Calculated properties

Compound, Case, Theory, Effective coordination number of Zn, Mean bond length of Zn [Å], Effective coordination number of Ga, Mean bond length of Ga [Å], Effective coordination number of O, Mean bond length of O [Å]
zb-ZnO:Ga with Ga on 12.5% of cation sites and compensating cation vacancies on 6.25%, "0 GPa, Zn39Ga6O48 quasirandom supercell, single configuration", r²SCAN+rVV10, 3.9, 1.960, 3.9, 1.855, 3.7, 1.942